{"formula": "Cu2HgSnSeS3", "sg": "Cm", "xc": "r2SCAN", "magnetic moment [μB/atom]": 0.00}
{"formula": "9R Li", "xc": "r2SCAN", "phonon-limited resistivity at 300 K along the best direction [μΩ cm]": 8.72}
{"formula": "Er4Sb3Te", "sg": "Pmmm", "xc": "r2SCAN+D4", "least plasma energy over polarisations [eV]": 3.61, "ratio of the second-greatest to the greatest of the three principal plasma energies": 0.99, "share of sunlight that a flat surface absorbs [%]": 62}
{"formula": "BaO2", "sg": "Pa-3", "xc": "r2SCAN", "electronic permittivity": 3.25, "lowest optical vibration [cm⁻¹]": -24, "highest vibration at Γ, with the longitudinal shift [cm⁻¹]": 873}